DFT results

According to r2SCAN+rVV10, rhombohedral NaCa₂GaCl₆ (sodium calcium gallium chloride) (space group R3) has an average electron effective mass of 1.10 m₀.

According to r2SCAN+rVV10, GeVTe4 (space group Cmc21) has an average electron effective mass of 1.50 m₀.

At the r²SCAN level, Ca2InF7 (space group P21/c) shows an average electron effective mass of 0.63 m₀.

According to r2SCAN+rVV10, triclinic C₁₀H₁₀Cl₃MnN₂O (space group P1̄) has an average electron effective mass of 6.90 m₀.